formula & space group & theory & elastic stiffness constant C$_{33}$ [GPa] & elastic stiffness constant C$_{44}$ [GPa] & elastic stiffness constant C$_{66}$ [GPa] \\
\hline
La2Zr2O7 & Fd-3m & r2SCAN+D4 & 284 & 94.6 & 94.6 \\